compound  space group  theory  magnetic moment per atom [μ_B/atom]
Na3Ni2O5  C2/m  r2SCAN  0.13
LaBiMn$_2$O$_6$  R32, no. 155  r2SCAN  0.80